Simulation summary

Formula, Symmetry, Case, Method, Remark, Result
nickel monoaluminide, R3̄m, -, PBE, -, electronic density of states near the Fermi level (within about 0.2 eV) 0.395 states/eV per atom; mean Fermi velocity ⟨v_F⟩ 6.266 10⁵ m/s
TiMoN2, P-6m2, "(11-20) surface, 8.5 Å film", PBE, -, electronic density of states near the Fermi level (within about 0.2 eV) 0.525 states/eV per atom
WSiC₂(112̄0) surface, P3m1, t_film = 4.6 Å, PBEsol, -, electronic density of states near the Fermi level (within about 0.2 eV) 0.426 states/eV per atom
Al₂Ti(010) surface, Cmmm, t_film = 12.0 Å, PBE, -, electronic density of states near the Fermi level (within about 0.2 eV) 0.449 states/eV per atom
ordered W₀.₅Mo₀.₅Si₂(110) surface, P4/mmm, t_film = 6.8 Å, PBE, -, electronic density of states near the Fermi level (within about 0.2 eV) 0.618 states/eV per atom
Al₂Mg(100) surface, Cmcm, t_film = 4.2 Å, r2SCAN, doubtful, electronic density of states near the Fermi level (within about 0.2 eV) 0.384 states/eV per atom
ReMoSe₄, Pmma, "isolated sheet, 1-layer slab", PBE, -, electronic density of states near the Fermi level (within about 0.2 eV) 0.423 states/eV per atom
B2 CoAl, Pm-3m, -, LDA, -, electronic density of states near the Fermi level (within about 0.2 eV) 0.384 states/eV per atom